{"compound": "clean (100) surface of TiN", "system": "surface Ti atom (bonded to 5 N, and to Cl and W of the adsorbate; level with the adsorbate-free surface's top heavy atom) beside reacted WCl6 (split into Cl4W (on N and Ti) and 2 × Cl (on Ti)), adsorbed at an areal density of 0.86/nm²", "method": "r2SCAN+rVV10", "remark": "other products may be lower", "d_min(Ti–N) [angstrom]": 2.11, "distance from Ti to its farthest bonded N neighbor [angstrom]": 2.18, "Ti–Cl bond length to the adsorbate [angstrom]": 2.46, "Ti–W bond length to the adsorbate [angstrom]": 2.70}